Q: What does transition-state theory on r2SCAN+rVV10 give for (dimethylamino)dimethyl(3,3,3-trifluoropropyl)silane adsorbed on amorphous SiO2 surface with an OH density of 4.1 nm⁻² (in-plane cell area 1.45 nm², pressure of the gas 10 Pa) (remark: not checked against measurements; one patch of a glass that a learned potential made; the slab has a lower form)?
A: The lg θ_eq for molecular adsorption at 250 °C, with no reactions considered is -4.9.